First-principles data

rock-salt GaN with 18.8% of the cations replaced by Ca and 6.25% of the N atoms removed for charge neutrality, stress-free, one quasi-random Ga39Ca9N45 cell by LDA (remark: the same calculation in r2SCAN+rVV10 missed its lab check) => E − Ewz 399.6 meV per formula unit
SiH3N(CH3)2* → SiH2N(CH3)2* + H* on the Si-terminated TaSi2(10-12) surface with 7.9 CH3O/nm² preadsorbed, 1.53 nm² cell by harmonic transition-state theory on RPBE//rev-vdW-DF2 (remark: the layer has a lower arrangement that the search missed; the surface itself rearranges; counts from the reactant's rearranged layer; the top may be too high, as its layer is in a higher form than the reactant's; the search may have missed a lower arrangement of the layer; may include a further rebuilding of the surface; may be too fast, as any rise to the separated fragments isn't counted) => log10 of the reactive sticking probability at 300 °C, assuming no blocking by the layer -32.9
amorphous In-Zn-O with In:Zn = 1:2, Zn atom (neighbours O at 1.93, 1.96, 1.97 and 2.05 Å; nearest metal Zn at 3.08 Å; 2.43 Å from the defect) at interstitial H (charge +1; as a hydroxyl; nearest metals Zn at 2.4 Å, Zn at 2.5 Å, Zn at 2.6 Å, Zn at 2.7 Å and In at 2.7 Å) by r2SCAN (remark: such values missed their lab check; a learned potential made the glass) => electric quadrupole interaction constant C_Q(⁶⁷Zn) 14.7 MHz, quadrupole asymmetry parameter η 0.36
the reaction Ni(iPr-dad)2* → Ni(CH3CH(CH3)NCHCHNC(CH3)CH3)(iPr-dad)* + H* on Al/Ni-terminated NiAl(110) precovered with 7.3 CH3 per nm², 1.64 nm² cell, iPr-dad: 1,4-diisopropyl-1,4-diazabutadiene by RPBE//rev-vdW-DF2 (remark: the barrier may be too high, as the path starts above the reactants' lowest state) => ETS relative to the gas-phase reactant 3.03 eV, difference in gas-referenced transition-state energy between the covered and clean surfaces (covered − clean) 1.59 eV
HfO2 (Pca21), Ti on Hf's site next to interstitial O, charge +1, spin 1/2, about C1 symmetry, nucleus: O with 1 Ti at 1.99 Å and 2 Hf at 2.09 to 2.12 Å, 3.34 Å from the atom with the most spin by HSE06 (remark: this charge is never the stable one; the electron may be partly the host's own) => isotropic ¹⁷O hyperfine constant A_iso -3.92 MHz, ¹⁷O anisotropic HFCC A_aniso (A∥ = A_iso + 2A_aniso) -3.51 MHz, CQ(¹⁷O) -2.52 MHz, η 0.77, spin-up minus spin-down electron count in the atom's Voronoi cell 0.019 electrons, atomic s spin population ρs (PAW sphere) 0.001 electrons
4H-SiC (P63mc), B on C's site next to a vacancy of Si, on the hexagonal site of Si and the quasi-cubic site of C, net spin 0 μB at charge +3 and 1 μB at charge +2 by HISS (remark: it has rearranged away from the named sites; the spin is unsure; may be a broken-symmetry spin state; one charge is never the lowest (negative U); such barriers missed their lab check, and real ones can be far lower) => classical hole capture barrier at charge +2 from the configuration coordinate diagram 0.21 eV, nonradiative hole capture barrier in the Marcus approximation, charge state +2 before capture 0.24 eV
β-Si3N4(0001) with 6.0 × 10¹⁴ NH2/cm² and 6.0 × 10¹⁴ NH/cm², etch step (*N)2(*NH)SiCl + HCl(g) + H2O(g) → (*N)(*NH)SiCl2 + *NH + H2O(g) (HCl breaking the Si-N back bond (to *N), with H2O as the proton's relay), 1.50 nm² cell by RPBE//r²SCAN+rVV10 (remark: not checked against measurements; a proton is already shared or passed in the adsorbed state) => energy change on co-adsorbing the two unreacted molecules (negative means bound) -0.98 eV
sinoite (Si2N2O), Mn on the Si site (Mn_Si), charge 0, spin 3/2, about C1 symmetry, nucleus: Si with 1 O at 1.62 Å and 3 N at 1.71 to 1.73 Å, 3.03 Å from the atom with the most spin by DD-PBE0 on HSE06 geometries => spin-up minus spin-down electron count in the atom's Voronoi cell 0.008 electrons
aqueous-phase reaction of OH⁻ with Si(SiH3)F2-SiH3 (Si cluster model) that breaks the Si-Si bond, 4 further explicit waters, etchant at 1 mol/L, associative path by B3LYP-D4/C-PCM (remark: this method missed its lab check) => ΔG(lower → upper point) at T = 25 °C using the barrier-determining pair from ωB97M-V 54.8 kJ mol⁻¹
lithium and titanium co-doped zinc blende GaN, 2.08 at.% Li and 4.17 at.% Ti on the cation sublattice, stress-free, one quasi-random Ga45Ti2LiN48 cell by PBEsol (remark: not checked against measurements) => cell length a 4.503 Å
surface reaction CH2CH* → C2H2* + H* over θ-CuAl2(101) (Al/Cu termination) by optB88-vdW//rev-vdW-DF2 (remark: not checked against measurements) => energy of reaction with all species adsorbed separately 0.17 eV
magnesium at the coincidence-lattice interface between Ru(0001) and the O-terminated (0001) face of α-quartz SiO2, one solute atom per 0.82 nm², matched at 13:4 surface cells, rotated by 13.9°, SiO2 strained by -0.9% and -0.9% by r2SCAN (remark: this method missed its lab check; an idealized interface, with no sites tried inside the SiO2; a lower, rearranged form isn't counted; the fracture surfaces are metastable; the bare oxygen-rich face may have a lower form) => Rice-Wang change in cleavage work per impurity atom (negative when embrittling), impurity left on the Ru side of the cleaved interface 2.00 eV, change in ideal work of separation per area, solute remaining on the Ru surface 0.39 J/m^2
amorphous In-Zn-O with In:Zn = 1:1, O atom (neighbours Zn at 1.91 Å (which has 4 O), Zn at 1.91 Å (4 O), In at 2.11 Å (5 O); 3.05 Å from the defect) at interstitial H (charge -1; as H on metal; nearest metals Zn at 1.6 Å, Zn at 1.7 Å, In at 3.3 Å, Zn at 3.5 Å and In at 3.6 Å) by LAK ΔSCF on r²SCAN geometries (remark: not checked against measurements; a learned potential made the glass; usually not the lowest form at this charge; without the cell's charged background, about 0.2 eV higher per unit of positive charge) => O 1s core-level binding energy shift relative to the O average in the defect-free film -0.29 eV
amorphous SiO2 with a surface OH density of 4.1 nm⁻², etch step (*O)SiCl3 + Cl2(g) → *OCl + SiCl4(g) (Cl2 breaking the last Si-O back bond; once the site has reacted with 2 HCl), at the Si that starts bonded to O at 1.61, Cl at 2.01, Cl at 2.03 and Cl at 2.04 Å, whose 1.61 Å bond breaks, 1.45 nm² cell by r²SCAN+rVV10 (remark: not checked against measurements; one patch of a glass that a learned potential made; one site of one small amorphous model; the surface is metastable, as it has a lower form) => adsorption energy ΔE_ads of the unreacted species (more negative = more strongly bound) -0.28 eV, reaction energy from separated reactants to separated products 1.43 eV, ΔE_rxn (separated reactants → separated products, best site found) 1.33 eV, energy of the adsorbed products relative to the separated reactants 1.03 eV, desorption energy of the gas-phase product 0.40 eV
solid Mg(C6H8B)2 (C6H8B has SMILES CB1C=C[CH-]C=C1), molecular crystal, space group P21/c, 2 formula units per primitive cell by rev-vdW-DF2 => mean Mg-B bond length 2.427 Å, mean Mg-C bond length 2.409 Å, smallest intermolecular C–H separation 2.59 Å, closest intermolecular H···H contact 2.37 Å, closest intermolecular C···C contact 3.60 Å
CoSi2 (Fm-3m), Ag_i migration by r2SCAN => QTAIM charge of Ag in the ground-state configuration -0.97 e
metathesis reaction GaHF2 + SiH4 → GaH2F + SiH3F in the gas phase by transition-state theory with Eckart tunneling on CCSD(T)//ωB97X-D3(BJ) (remark: not checked against measurements; its basis overbinds saddles with such heavy atoms, so the barrier is probably too low) => log10 of the high-pressure-limit rate constant (cm³ molecule⁻¹ s⁻¹) at 100 °C -16.8, log10 of the high-pressure-limit rate constant (cm³ molecule⁻¹ s⁻¹) at 200 °C -16.0, log10 of the high-pressure-limit rate constant (cm³ molecule⁻¹ s⁻¹) at 300 °C -15.4, log10 of the high-pressure-limit rate constant (cm³ molecule⁻¹ s⁻¹) at 400 °C -15.0
RuTi (Pm-3m), dissolved Pd, rich limits set by the pure elements or spontaneous vacancies, ignoring other compounds by optB86b-vdW on r²SCAN geometries (remark: the same calculation in r2SCAN missed its lab check; this route is in doubt) => equilibrium activation energy Q for diffusion via Ru vacancies in the Ru-rich limit, measured from its lowest-energy site 6.75 eV, activation energy for Ru-vacancy-mediated diffusion at equilibrium under Ti-rich conditions, referenced to the most stable site 4.93 eV
amorphous In-Ga-O with In:Ga = 1:2, In atom (neighbours O at 2.04, 2.12, 2.15 and 2.30 Å; H at 1.81 Å; nearest metal Ga at 3.25 Å; 1.81 Å from the defect) at interstitial H (charge -1; as H on metal; nearest metals In at 1.8 Å, In at 1.9 Å, Ga at 2.6 Å, Ga at 3.0 Å and Ga at 3.1 Å) by HSE06 on r²SCAN geometries (remark: such values missed their lab check, which had only other elements; a learned potential made the glass; usually not the lowest form at this charge; includes a lasting rearrangement of the glass) => ¹¹⁵In nuclear quadrupole coupling constant (C_Q) -315 MHz, quadrupole asymmetry parameter η 0.51
h-BN (P63/mmc), Mg on B's site next to interstitial H, at the measured lattice, charge +1, C1 but nearly Cs symmetry, local vibrational mode: the only one, mainly a stretch of N-H by PBEsol => harmonic wavenumber 3299 cm^-1
monoclinic ZrO2 (P21/c), Tc on Zr's site, net spin 3 μB at charge 0 and 2 μB at charge -1 by DD-r²SCAN (remark: such values missed their lab check) => PL band width W(0 K) for electron capture by the 0 state 0.54 eV
Al2Ti (Cmmm), antisite disorder, long-range order parameter -0.01, where 1 is ordered and 0 random, begun with parallel moments by r²SCAN on PBEsol geometries (remark: this functional tends to overestimate metals' moments; relaxed without spin) => N(EF) 0.63 states/(eV atom), excess energy per atom over the defect-free crystal 0.228 eV atom⁻¹
NbN (Fm-3m), in shear on (111) along [1-10], other stresses relaxed by r2SCAN (remark: not checked against measurements; in r2SCAN the structure is unstable, or nearly so, even before it's strained; earlier instabilities weren't tested) => engineering shear strain at peak shear stress 9.6 %
a-InGaZnO4 (cooling rate 270 K/ps), Ga atom (neighbours O at 1.83, 1.84, 1.84 and 1.88 Å; nearest metal Ga at 2.77 Å; 2.72 Å from the defect) at an O vacancy holding one H (charge 0; as H on metal; the missing O was bonded to 2 In and 2 Zn; nearest metals Zn at 1.7 Å, Zn at 1.8 Å, Ga at 2.7 Å, In at 2.7 Å and Ga at 3.3 Å) by HSE06 on r²SCAN geometries (remark: not checked against measurements; a learned potential made the glass; it may ionize in a larger cell; this method's Ga and In couplings were 30 to 70% too small in two measured radicals; the isotropic part lacks core polarization; this form is never the stable one in HSE06) => isotropic hyperfine parameter for ⁶⁹Ga 97.0 MHz, ⁶⁹Ga hyperfine tensor eigenvalue closest to zero 93.0 MHz, gallium-69 principal hyperfine parameter A of intermediate magnitude 93.0 MHz, largest-magnitude ⁶⁹Ga A-tensor principal component 106 MHz